Computed values

Au5Sn [R32], V substituting for Sn, 1 in 4; SOGGA11 (remark: doubtful: it includes the strain energy of another functional's geometry); substitutional energy: 0.60 eV
NbMoSn4 [#140], Bi_Sn, 1 in 16; r2SCAN+SOC (remark: doubtful: it includes the strain energy of another functional's geometry); substitutional energy: 0.46 eV
AlVO4 [#13], Mg_Al, 1 in 4; LDA (remark: doubtful: it includes the strain energy of another functional's geometry); substitutional energy: 3.44 eV
Pt5InBi [P4/mmm], Cd substituting for Bi, 1 in 4; PET-MAD-S 1.6 (machine-learned potential); substitutional energy: 0.08 eV